{"compound": "trigonal Ta2CoRa3O9", "space_group": "P-3m1", "method": "r²SCAN+U", "sizes of spin moments (with spin-orbit coupling, Co) [μB]": 2.67}